DFT results

Task: estimate the LDA result for Co1 Ni2 Si6 (space group P-3m1) (-0.75% biaxial strain in the (0001) plane).
Answer: density of states N(E) averaged over approximately E_F ± 0.2 eV 0.194 states/eV per atom